DFT results

triclinic Bi₃SbSeTe₅ (No. 1), titanium replacing bismuth (Ti_Bi) (next to 1 Se and 5 Te), 1 of 9 replaced; PBE+D3(BJ) (remark: doubtful); energy of substitution -0.81 eV
orthorhombic Ta₃NbC₄ (No. 65), lead replacing tantalum (Pb_Ta) (site 2 of 2), 1 of 12 replaced; PET-OMAD-S (machine-learned potential); energy of substitution 7.44 eV
tetragonal CoNiSi₄ (No. 129), arsenic replacing silicon (As_Si) (next to 4 Co), 1 of 32 replaced; MACE-MPA-0 (machine-learned potential); energy of substitution 0.90 eV
trigonal ZrMoS₃Te (No. 156), hafnium replacing zirconium (Hf_Zr), 1 of 4 replaced; MACE-MPA-0 (machine-learned potential) (remark: doubtful: it includes the strain energy of another functional's geometry); energy of substitution 0.13 eV
α-AlF₃ (No. 167), silicon replacing aluminum (Si_Al), 1 of 8 replaced; r²SCAN; energy of substitution 6.81 eV
wurtzite LiBr (No. 186), silver replacing lithium (Ag_Li), 1 of 18 replaced; LDA; energy of substitution 2.70 eV
trigonal GaB₂As₃ (No. 156), cadmium replacing boron (Cd_B) (site 1 of 4), 1 of 16 replaced; PBE+D3(BJ) (remark: doubtful: it includes the strain energy of another functional's geometry); energy of substitution 0.98 eV
monoclinic YScAl₄N₆ (No. 8), sulfur replacing nitrogen (S_N) (next to 3 Al and 1 Sc), 1 of 18 replaced; PET-OMat-S (machine-learned potential); energy of substitution 1.29 eV
WMo2 (P-3m1), Cr substituting for W, 1 in 9; SevenNet-0 (machine-learned potential); energy of substitution 0.03 eV
orthorhombic Hf₃SnO₈ (No. 71), aluminum replacing hafnium (Al_Hf) (site 1 of 2), 1 of 6 replaced; LDA (remark: doubtful: it includes the strain energy of another functional's geometry); energy of substitution 4.70 eV
Ti3Pd5 (P4/mmm), Au substituting for Pd (next to 5 Pd and 5 Ti), 1 in 20; r²SCAN (remark: doubtful: it includes the strain energy of another functional's geometry); energy of substitution 0.09 eV
orthorhombic HfZr₃O₈ (No. 38), tantalum replacing zirconium (Ta_Zr) (site 1 of 2), 1 of 6 replaced; MACE-MPA-0 (machine-learned potential); energy of substitution 1.56 eV
Si2CGe (P3m1), Sn substituting for Ge, 1 in 9; LAK (remark: doubtful: it includes the strain energy of another functional's geometry); energy of substitution 1.92 eV
NiTiTa2O8 (Imm2), Mo substituting for Ta (site 2 of 2), 1 in 6; vdW-DF-C09 (remark: doubtful: it includes the strain energy of another functional's geometry); energy of substitution 3.26 eV
CoWP (Pnma), Re substituting for W, 1 in 8; r2SCAN+rVV10 (remark: doubtful: it includes the strain energy of another functional's geometry); energy of substitution 0.24 eV
trigonal Te (No. 152), iodine substitutional (I_Te), 1 of 27 replaced; GGA-PBE (remark: doubtful: the k-mesh, or the interpolation on it, may be too coarse); energy of substitution 0.02 eV
trigonal NbSn₂S₆ (No. 164), chlorine replacing sulfur (Cl_S) (site 1 of 3), 1 of 24 replaced; r²SCAN (remark: doubtful: it includes the strain energy of another functional's geometry); energy of substitution -0.03 eV
monoclinic GeSi₂N₄ (No. 6), antimony replacing germanium (Sb_Ge) (site 1 of 2), 1 of 4 replaced; LDA (remark: doubtful: it includes the strain energy of another functional's geometry); energy of substitution 4.62 eV
tetragonal KCdSb (No. 129), indium replacing cadmium (In_Cd), 1 of 8 replaced; MS2 (remark: doubtful: it includes the strain energy of another functional's geometry); energy of substitution 0.18 eV
hexagonal Mg₂PtSi (No. 194), nickel replacing platinum (Ni_Pt), 1 of 8 replaced; MACE-MPA-0 (machine-learned potential); energy of substitution 1.42 eV
trigonal Ge₃Si (No. 156), aluminum replacing germanium (Al_Ge) (site 5 of 9), 1 of 27 replaced; PET-MAD-S 1.6 (machine-learned potential); energy of substitution 0.26 eV
GeSi5N8 (I-4), S substituting for N (next to 1 Ge and 2 Si), 1 in 16; PBE+D3(BJ) (remark: doubtful: it includes the strain energy of another functional's geometry); energy of substitution 4.31 eV
trigonal W₂Se₃Te (No. 156), molybdenum replacing tungsten (Mo_W) (next to 6 Se), 1 of 8 replaced; r2SCAN+rVV10 (remark: doubtful: it includes the strain energy of another functional's geometry); energy of substitution -0.48 eV
Zr4C3N (R-3m), F substituting for N, 1 in 4; SevenNet-l3i5 (machine-learned potential); energy of substitution -0.79 eV
rock-salt GeC (Fm-3m), B substituting for C, 1 in 16; GGA-PBEsol; energy of substitution -0.26 eV
cubic CuNi₇ (No. 225), zinc replacing nickel (Zn_Ni) (next to 12 Ni), 1 of 28 replaced; MACE-MPA-0 (machine-learned potential); energy of substitution -0.41 eV
2H-MoTe2 (P63/mmc), Bi substituting for Mo, 1 in 8; LDA; energy of substitution 3.11 eV
orthorhombic Cd₂SbTaAs₄ (No. 25), selenium replacing arsenic (Se_As) (next to 2 Cd and 2 Sb), 1 of 16 replaced; rev-vdW-DF2 (remark: doubtful: it includes the strain energy of another functional's geometry); energy of substitution -0.50 eV
monoclinic CaGeSi (No. 8), zinc replacing silicon (Zn_Si), 1 of 12 replaced; GGA-PBE; energy of substitution 0.53 eV
rhombohedral TiTaC₂ (No. 166), zirconium replacing tantalum (Zr_Ta), 1 of 7 replaced; rev-vdW-DF2 (remark: doubtful: it includes the strain energy of another functional's geometry); energy of substitution -0.24 eV
pentlandite Co₉S₈, gallium replacing cobalt (Ga_Co) (6-fold site), 1 of 18 replaced; LDA (remark: doubtful: it includes the strain energy of another functional's geometry); energy of substitution 2.16 eV
orthorhombic InSnO₃Br (No. 47), antimony replacing tin (Sb_Sn), 1 of 4 replaced; GGA-PBE (remark: doubtful: it includes the strain energy of another functional's geometry); energy of substitution 0.56 eV